Simulation summary

1. Ga dangling bond with two Sb and one O back-bond near the Al2O3/Ga-terminated GaSb(001) interface, 0.0 Å into the GaSb from interface 1, the upper cation-terminated (001) face of GaSb against Al2O3: TASK (remark: one site in one model; the same calculation in HSE06 failed its lab check on Si and SiC) +1/-1 trap level above the GaSb valence band edge 0.35 eV